LiGa2PS2 (0 1 0) (space group Cmc21, No. 36) by r²SCAN -> ionisation energy 5.35 eV
CrBO3 (space group R-3c), (10-14) surface by r²SCAN -> ionisation energy 6.50 eV
magnesium gallium tin arsenide (MgGa2SnAs4) (space group I-42m, No. 121), (1 0 2)-oriented surface by r²SCAN+rVV10 -> ionisation energy 5.19 eV
Rb4Pt3S5 (space group Fmmm), (001) surface by r²SCAN -> ionisation energy 2.64 eV
tin fluoride (SnF4) (space group I4/mmm, No. 139), (0 0 1)-oriented surface by r²SCAN+rVV10 -> ionisation energy 11.32 eV
Sr2MgTeO6 (0001) (space group R-3, No. 148) by r²SCAN -> ionisation energy 4.53 eV
HfZr2N4 (space group Imma), (110) surface by r²SCAN -> ionisation energy 4.66 eV
CsKAl2O4 (space group Pbca), (102) surface by r²SCAN+rVV10 -> ionisation energy 3.21 eV
Mg2ZnO3 (space group Immm), (130) surface by r²SCAN -> ionisation energy 5.03 eV
TaBP2O9 (space group I-4c2), (100) surface by r²SCAN -> ionisation energy 8.93 eV
lanthanum rhodium iridium oxide (La2RhIrO6) (space group C2/m, No. 12), (3 1 0)-oriented surface by r²SCAN -> ionisation energy 2.63 eV
barium platinum antimonide (Ba4PtSb2) (space group I-42d, No. 122), (1 0 0)-oriented surface by r²SCAN+rVV10 -> ionisation energy 3.23 eV
CsIO3 (space group R3m), (11-20) surface by r²SCAN+rVV10 -> ionisation energy 6.47 eV
GeS2-II (1 1 0) by r²SCAN+rVV10 -> ionisation energy 6.19 eV
Ac2BiO2 (space group Cmce), (312) surface by r²SCAN -> ionisation energy 3.02 eV
cesium niobium oxide (CsNb3O8) (space group P21/m, No. 11), (1 0 0)-oriented surface by r²SCAN -> ionisation energy 6.70 eV
alpha-Mg3N2 (1 1 1) by r²SCAN -> ionisation energy 3.51 eV
Rb5Cu5O8(O2)2 (1 1 0) (space group C2/m, No. 12) by r²SCAN+U -> ionisation energy 4.37 eV
silver gold chromium sulfide (Ag2AuCrS4) (space group Pbam, No. 55), (1 0 0)-oriented surface by r²SCAN -> ionisation energy 5.64 eV
Sb2O(SO4)2 (0 0 1) (space group C2, No. 5) by GGA-PBEsol -> ionisation energy 6.44 eV
ordered InTe0.5S2.5 (1 0 0) (space group Pnma, No. 62) by r²SCAN+rVV10 -> ionisation energy 5.98 eV
alpha-MnSe (space group Fm-3m), (100) surface by r²SCAN+U -> ionisation energy 5.06 eV
BN (1 1 0) (space group F-43m, No. 216) by DFT-LDA -> ionisation energy 6.94 eV
barium beryllium arsenide (BaBe2As2) (space group I4/mmm, No. 139), (1 0 3)-oriented surface by r²SCAN+rVV10 -> ionisation energy 3.84 eV
Zn4In2As3I5 (0 1 0) (space group Pmm2, No. 25) by r²SCAN -> ionisation energy 5.57 eV
MgZr2O5 (space group Cmcm), (110) surface by r²SCAN -> ionisation energy 6.80 eV
Mg-Bi compound Mg3Bi2 (space group Ia-3, No. 206), (1 1 1)-oriented surface by r²SCAN -> ionisation energy 4.53 eV
Ga2PSe (0001) (space group P-3m1, No. 164) by r²SCAN+rVV10 -> ionisation energy 5.28 eV
cobalt chromium oxide (CoCrO3) (space group R-3, No. 148), (01-12)-oriented surface by r²SCAN -> ionisation energy 5.32 eV
Nb2SiTe4 (0 1 0) (space group P-1, No. 2) by r²SCAN+rVV10 -> ionisation energy 4.59 eV
K2Hf3O6(O2) (space group Pmmn, No. 59), (0 0 1)-oriented surface by r²SCAN -> ionisation energy 3.73 eV
sodium manganese aluminum fluoride (Na5Mn2AlF12) (space group P-1, No. 2), (1 1 2)-oriented surface by r²SCAN+U -> ionisation energy 4.88 eV